Calculated properties

At the r2SCAN with spin–orbit coupling level, hole transport in LaOSe (Cmce) (remark: The undoped crystal's own electrons and holes change the coefficient by 10 μV/K or more up to 10¹⁹ per cm³ at 900 K, and the second set's often at heavier doping and lower temperature too. Those values hang on the gap, and on giving electrons and holes the same relaxation time. r2SCAN usually makes a gap too narrow. HSE06 gives these bands a gap of 1.38 eV) shows a highest power factor over relaxation time (300 K) of 8.6 ×10¹⁰ W/(m K² s), a highest power factor over relaxation time (600 K) of 17 ×10¹⁰ W/(m K² s) and a highest power factor over relaxation time (900 K) of 25 ×10¹⁰ W/(m K² s).
According to r2SCAN+rVV10, ordered Ba0.75Sr0.25Te (Cmmm) (at 300 kelvin) has a frequency below which heat is carried (50%) of 46 cm-1 and a frequency below which heat is carried (90%) of 81 cm-1.
According to r2SCAN, AlNaP3Sr2 (C2/m) has a vibrational free energy (50 K) of 36 meV/atom, a vibrational free energy (100 K) of 32 meV/atom, a vibrational free energy (200 K) of 15 meV/atom, a vibrational free energy (298 K) of -13 meV/atom, a vibrational free energy (600 K) of -139 meV/atom and a vibrational free energy (1000 K) of -366 meV/atom.
According to r2SCAN+rVV10, GaLaTe2 (P2_1/m) has a rms displacement along one axis at 298 K (La) of 0.092 Å, a rms displacement along one axis at 298 K (Ga) of 0.155 Å and a rms displacement along one axis at 298 K (Te) of 0.095 Å.
According to r2SCAN, ordered Sr0.2Ca0.8S (C2/m) has a rms displacement along one axis at 0 K (Sr) of 0.041 Å, a rms displacement along one axis at 0 K (Ca) of 0.051 Å and a rms displacement along one axis at 0 K (S) of 0.052 Å.
At the r2SCAN+rVV10 level, As4BrKO6 (P6/mmm) shows a mean on site force constant (K) of 20 N/m, a mean on site force constant (As) of 377 N/m, a mean on site force constant (O) of 242 N/m and a mean on site force constant (Br) of 24 N/m.
According to r2SCAN, CuInS3Zr (Cmcm) has an energy of formation of -1.1 eV/atom.
At the r2SCAN level, AlN3Ti4 (P6_3/mmc) shows a superconducting temperature at other mu star (0.10) of 0.00 K and a superconducting temperature at other mu star (0.16) of 0.00 K.
At the r2SCAN+rVV10 level, CsGaCl4 (Pnma) (remark: without LO-TO splitting) shows a top optical phonon of 398 cm-1.
At the r2SCAN level, Al8PdSc2 (P4/mmm) shows a resistivity at 300 K (a) of 8.9 μΩ cm and a resistivity at 300 K (c) of 25 μΩ cm.
According to r2SCAN and r2SCAN+rVV10, Ag2MgSe4Si (I-42m) (remark: signs depend on the cell's orientation) has a Pockels coefficient (r41) of 1.79 pm/V and a Pockels coefficient (r63) of 1.37 pm/V.
According to r2SCAN and PBEsol+U, LaMnN2 (Pmmn) has an electronic permittivity of 12.5, an ionic permittivity of 29.4, a refractive index of 3.54, a birefringence of 0.226, a reflectance below the gap of 0.313 and an electronic polarisability of 10.2 Å³ per formula unit.